First-principles data

Formula & Space group & Theory & Remark & net spin moment [μ_B/atom] \\
\hline
tetragonal Pb₂FeTaO₆ & P4/mmm & r2SCAN+U & - & 0.0 \\
cubic Na₂LiAlH₆ & Fm3̄m & GGA-PBE & - & 0.0 \\
tetragonal HfNi₁₂Ga₃ & P4/mmm & r2SCAN meta-GGA & the magnetic order is undecided & 0.2 \\
orthorhombic Cs₁₃Fe₂O₅ & P222₁ & r2SCAN meta-GGA & - & 0.0 \\
AgNb2Te4 & Pm & r2SCAN+rVV10 & - & 0.0 \\
LiAlVO3 & C2/m & r2SCAN meta-GGA & - & 0.0 \\
triclinic PbAs₂S₄ & P1 & GGA-PBE & - & 0.0 \\
cubic LiRh & Pm3̄m & r2SCAN meta-GGA & the magnetic order is undecided & 0.2 \\
rhombohedral Li₂RuCdSn & R3m & r2SCAN+rVV10 & - & 0.0 \\
monoclinic Na₂GeIrO₆ & P2₁/c & r2SCAN meta-GGA & - & 0.0 \\
rhombohedral Mn₂Be₁₇ & R3̄m & GGA-PBE & - & 0.2 \\
D03 Fe₃Ni & - & r2SCAN meta-GGA & - & 2.3 \\